Calculated properties

According to r2SCAN ΔSCF, an O atom (neighbours Zn at 1.89 Å (which has 4 O), Zn at 1.97 Å (5 O), In at 2.09 Å (6 O)) in amorphous InGaZnO4 quenched at 270 K/ps (defect-free, quenched sample 2) (remark: not checked against measurements; a learned potential made the glass) has an O 1s core-level shift (CLS) from the mean O binding energy in the pristine film of -0.69 eV.